HSE06 predicts that the (11-20) surface of MgYbGa4 [P-6m2] (10.9 Å film) has a theoretical VBM–CBM gap of 0.00 eV. SevenNet-l3i5 (machine-learned potential) gives the (001) surface of Sr2Au [Pnnm] (11.2 Å film) a surface energy γ of 0.26 J m⁻². HSE06 predicts that a neutral Mo vacancy (next to 4 Mo and 4 Ta) in TaMo3 [P4/mmm] (32-atom cell, Ta-rich) (remark: doubtful: it includes the strain energy of another functional's geometry) has an E_form of 4.01 eV. r2SCAN+rVV10 gives Se substituting for C in AgNCO [P21/m] (1 in 8) an a of 3.411 angstrom, a b-axis length of 6.039 angstrom, a lattice constant c of 5.571 angstrom, an avg. dopant–NN distance (2 neighbors) of 1.682 angstrom and an atomic volume change ΔΩ/Ω_0 of 2.044 %. SevenNet-l3i5 (machine-learned potential) predicts that a Ge_{Ti} center in tetragonal TiAu2 [I4/mmm] (substituted fraction x = 1/9) has a substitution energy of 1.61 eV. r²SCAN gives a neutral S vacancy in Mn2GeS4 [Fd-3m] (28-atom cell) a mean radial displacement of the defect's first coordination shell (positive outward) of 0.119 angstrom and a maximum host-atom displacement of 0.294 angstrom. TASK predicts that As substituting for S (site 1 of 2) in Cu2Ga2S3Te [C2] (1 in 12) (remark: doubtful) has a theoretical largest spacing between adjacent energy levels near the Fermi level of 1.213 eV. HSE06 predicts that the (110) face of orthorhombic LaZn4 [Cmcm] (21.3 Å thick film) (remark: doubtful) has a near-Fermi-level density of states (DOS, window half-width ≈ 0.2 eV) of 0.462 states/eV per atom. MACE-MPA-0 (machine-learned potential) gives hexagonal CoMoAs2 [P63/mmc] a softest optical mode frequency at q = 0 (negative if unstable) of 97.63 cm-1. HISS predicts that the (11-20) surface of Zr2TiN [P63/mmc] (7.9 Å film) (remark: doubtful: it includes the strain energy of another functional's geometry) has a surface energy γ of 2.20 J m⁻². r2SCAN+SOC predicts that a neutral Ta interstitial in Ti3Ta4NbC4 [P3m1] (48-atom cell) has a near-Fermi-level density of states (DOS, window half-width ≈ 0.4 eV) of 0.510 states/eV per atom. r²SCAN predicts that the (101) face of tetragonal Ca5Pd4Ag [P4/mmm] (13.7 Å thick film) (remark: doubtful) has a near-Fermi-level density of states (DOS, window half-width ≈ 0.2 eV) of 0.468 states/eV per atom. GGA-PBEsol predicts that a Pt_{Pd} center (site 3 of 4) in tetragonal Ca2ZrPd9 [P4/mmm] (substituted fraction x = 1/18) has a near-Fermi-level density of states (DOS, window half-width ≈ 0.4 eV) of 0.685 states/eV per atom. GGA-PBEsol gives BaSr2Cu [R-3m] a bulk modulus K of 13 GPa. r²SCAN gives Mo substituting for Ag in AgC2N3 [Pnma] (1 in 8) a net spin magnetisation per cell of 5 μ_B. MS2 predicts that a vanadium-on-Te substitution (site 3 of 3) in α-As2Te3 [C2/m] (substituted fraction x = 1/18) (remark: doubtful: the moment doesn't fit the electron count, so bands are partly filled on this k-mesh) has a net spin magnetisation per cell of 2 μ_B and a highest spin magnetic moment among all atomic sites of 2.087 μ_B. HSE06 gives rhombohedral Y3MoO6 [R-3] a theoretical HOMO-LUMO gap of 3.023 eV, a shear modulus (VRH average) of 61.87 GPa, a Young's modulus (Voigt–Reuss–Hill average) of 164.7 GPa, a single-crystal elastic constant C11 of 263.9 GPa, a single-crystal elastic constant C12 of 109.4 GPa and a single-crystal elastic constant C13 of 130.5 GPa. SOGGA predicts that Ta4AlSi [I422] (remark: doubtful: it includes the strain energy of another functional's geometry) has a formation energy of -0.41 eV/atom. PET-OMAD-S (machine-learned potential) predicts that a C_{Si}⁰ center (site 1 of 7) in trigonal ordered Ge1.5Si3.5C [P3m1] (48-atom supercell, elemental reference states) has an E_form of 0.88 eV. HSE06 gives a (010) film of ScAu5 (about 8 Å thick) a theoretical VBM–CBM gap of 0.00 eV. r²SCAN predicts that the (100) face of monoclinic HfO2 [C2/m] (5.2 Å thick film) has an IP of 7.36 eV. PET-MAD-S 1.6 (machine-learned potential) predicts that the (11-20) face of trigonal TiV3C2P2 [P3m1] (4.6 Å thick film) has a surface energy γ of 2.61 J m⁻². r2SCAN+D3(BJ) gives a Ti_{i}⁰ center in hexagonal Ti4C2AsP [P-6m2] (32-atom supercell, elemental reference states) an E_form of 3.63 eV. r²SCAN predicts that the (110) surface of MnRuNiGa [F-43m] (4.1 Å film) has a theoretical VBM–CBM gap of 0.00 eV. EAM (force field) gives hexagonal PtAuAg2 [P-6m2] a shear modulus (VRH average) of 41.70 GPa, a Young's modulus (Voigt–Reuss–Hill average) of 114.9 GPa, a single-crystal elastic constant C11 of 254.5 GPa, a single-crystal elastic constant C12 of 155.4 GPa, a single-crystal elastic constant C13 of 105.2 GPa and a single-crystal elastic constant C33 of 195.1 GPa. GGA-PBEsol gives a Na_{Ag} center (site 1 of 2) in 4H hexagonal Ag (substituted fraction x = 1/36) a near-Fermi-level density of states (DOS, window half-width ≈ 0.4 eV) of 0.282 states/eV per atom. LDA gives a (100)-oriented slab of SrB2C2 (approximately 8 Å in thickness, {110}-oriented with respect to the parent tetragonal axes) an IP of 4.47 eV. AM05 gives hexagonal Ba2LaAg6 [P6/mmm] (remark: doubtful: it includes the strain energy of another functional's geometry) a formation energy of -0.19 eV/atom. HSE06 gives the (001) face of orthorhombic LaIrIn4 [Pmma] (22.3 Å thick film) a near-Fermi-level density of states (DOS, window half-width ≈ 0.2 eV) of 0.233 states/eV per atom. r2SCAN+D3(BJ) gives a sheet of Hf2SSe3 [P21/m] (1 layer) a mean nearest-neighbour distance of 2.602 angstrom, a thickness d from the bottommost to the topmost atom of 3.270 angstrom, an a of 3.733 angstrom and a b-axis length of 12.90 angstrom. r²SCAN predicts that a F_{O} center (site 2 of 2) in rhombohedral SrNi4O8 [R-3m] (substituted fraction x = 1/16) has a near-Fermi-level density of states (DOS, window half-width ≈ 0.4 eV) of 0.381 states/eV per atom, a spin polarization P close to the Fermi level of 32.63 %, a net spin magnetisation per cell of 4.866 μ_B and a highest spin magnetic moment among all atomic sites of 1.490 μ_B. r²SCAN predicts that a Cl_{O} center (site 1 of 4) in monoclinic CoP2O7 [C2] (substituted fraction x = 1/21) has an a of 6.745 angstrom, a b-axis length of 7.848 angstrom, a lattice constant c of 4.524 angstrom, an avg. dopant–NN distance (2 neighbors) of 2.162 angstrom and an atomic volume change ΔΩ/Ω_0 of 4.215 %.